HfOS (hafnium oxysulfide) [P213], Al(Hf) center / r2SCAN with HSE06 band edges (remark: further charges may be stable) / unpaired electron number in the q = 0 state 1 / unpaired electron number in the q = -1 state 0.00
Ag1 Bi3 O10 P2 [P1], Va(Bi) center, Wyckoff position 1a (0.18, 0.59, 0.07) / r2SCAN with HSE06 band edges / unpaired electron number in the q = -2 state 1 / unpaired electron number in the q = -3 state 0.00
ordered Sn0.75Ge0.25O2 [Immm], Al(Sn) center, 4f site at (0.25, 0.5, 0) / r2SCAN with HSE06 band edges / unpaired electron number in the q = +1 state 0.00 / unpaired electron number in the q = 0 state 1 / unpaired electron number in the q = -1 state 0.00
pyrochlore yttrium pyrogermanate [Fd-3m], O(i) center / r2SCAN with HSE06 band edges / unpaired electron number in the q = +2 state 2 / unpaired electron number in the q = +1 state 1 / unpaired electron number in the q = 0 state 0.00 / unpaired electron number in the q = -1 state 1 / unpaired electron number in the q = -2 state 0.00
chalcopyrite CuAlSe2 [I-42d], Cu on Al's site / r2SCAN with HSE06 band edges (remark: further charges may be stable) / unpaired electron number in the q = 0 state 2 / unpaired electron number in the q = -1 state 1 / unpaired electron number in the q = -2 state 0.00
ordered In0.75Al0.25N [Cm], N(In) center, Wyckoff position 2a (0, 0, 0) / r2SCAN with HSE06 band edges (remark: further charges may be stable) / unpaired electron number in the q = +2 state 0.00 / unpaired electron number in the q = +1 state 1
N3 W1 Y1 [P21/m], W(N) center, 2e site (0.07, 0.25, 0.65) / r2SCAN with HSE06 band edges (remark: further charges may be stable) / unpaired electron number in the q = +2 state 1 / unpaired electron number in the q = +1 state 0.00
Ag2 Be1 Ge1 Se4 [I-4], F(Se) center / r2SCAN with HSE06 band edges / unpaired electron number in the q = +1 state 0.00 / unpaired electron number in the q = 0 state 1 / unpaired electron number in the q = -1 state 0.00
Ag2 Be1 Se4 Si1 [I-4], Ni(Be) center / r2SCAN with HSE06 band edges / unpaired electron number in the q = +1 state 3 / unpaired electron number in the q = 0 state 2 / unpaired electron number in the q = -1 state 1
In3 O4 P1 [P63], Cd(In) center / r2SCAN with HSE06 band edges (remark: further charges may be stable) / unpaired electron number in the q = 0 state 1 / unpaired electron number in the q = -1 state 0.00
scheelite-type ScVO4 [I41/a], interstitial H / r2SCAN with HSE06 band edges / unpaired electron number in the q = +1 state 0.00 / unpaired electron number in the q = 0 state 1
Ba3(VO)2(PO4)4 [P-1], O vacancy, site 2i at 0.47 0.02 0.19 / r2SCAN with HSE06 band edges (remark: further charges may be stable) / unpaired electron number in the q = +2 state 0.00 / unpaired electron number in the q = +1 state 1
Be2 Cd1 Se3 [Fdd2], Al(Be) center, Wyckoff position 8a (0, 0, 0.5) / r2SCAN with HSE06 band edges / unpaired electron number in the q = +1 state 0.00 / unpaired electron number in the q = 0 state 1 / unpaired electron number in the q = -1 state 0.00
AgCuCdSiS4 [I-4], N on S's site / r2SCAN with HSE06 band edges (remark: further charges may be stable) / unpaired electron number in the q = 0 state 1 / unpaired electron number in the q = -1 state 0.00
chalcopyrite AIS [I-42d], Fe(In) center / r2SCAN with HSE06 band edges / unpaired electron number in the q = 0 state 5 / unpaired electron number in the q = -1 state 4
N1 O1 Se2 Tb3 [C2/m], Va(O) center / r2SCAN with HSE06 band edges (remark: further charges may be stable) / unpaired electron number in the q = +2 state 0.00 / unpaired electron number in the q = +1 state 1 / unpaired electron number in the q = 0 state 0.00
Cu1 P3 Si2 [Cc], As(Si) center, Wyckoff position 4a (0.48, 0.08, 0.5) / r2SCAN with HSE06 band edges / unpaired electron number in the q = +1 state 0.00 / unpaired electron number in the q = 0 state 1
ordered Hf0.5Zr0.5O2 [Cmmm], Ta(Zr) center / r2SCAN with HSE06 band edges (remark: further charges may be stable) / unpaired electron number in the q = +1 state 0.00 / unpaired electron number in the q = 0 state 1
titanite-type CaAlSiO4F, P(Si) center / r2SCAN with HSE06 band edges / unpaired electron number in the q = +1 state 0.00 / unpaired electron number in the q = 0 state 1 / unpaired electron number in the q = -1 state 0.00
Ga1 Sc3 Te6 [Cmc21], Ga(Te) center, Wyckoff position 4a (0, 0.46, 0.8) / r2SCAN+rVV10 with HSE06 band edges (remark: further charges may be stable) / unpaired electron number in the q = +3 state 0.00 / unpaired electron number in the q = +1 state 0.00 / unpaired electron number in the q = 0 state 1 / unpaired electron number in the q = -1 state 0.00
Ag2GaBSe4 [I-4], Ga on Ag's site, site 2a at 0 0 0 / r2SCAN with HSE06 band edges (remark: further charges may be stable) / unpaired electron number in the q = +2 state 0.00 / unpaired electron number in the q = +1 state 1 / unpaired electron number in the q = 0 state 0.00
Al4CO4 (aluminum tetraoxycarbide) [Cmc21], C(Al) center, 8b (0.23, 0.34, 0.79) / r2SCAN with HSE06 band edges / unpaired electron number in the q = +1 state 0.00 / unpaired electron number in the q = 0 state 1 / unpaired electron number in the q = -1 state 0.00 / unpaired electron number in the q = -2 state 1
Ba4O3 [P-43m], O vacancy / r2SCAN+rVV10 with HSE06 band edges / unpaired electron number in the q = -1 state 1
Cu2 In2 S1 Te3 [C2], Va(In) center / r2SCAN+rVV10 with HSE06 band edges / unpaired electron number in the q = -1 state 0.00 / unpaired electron number in the q = -2 state 1 / unpaired electron number in the q = -3 state 0.00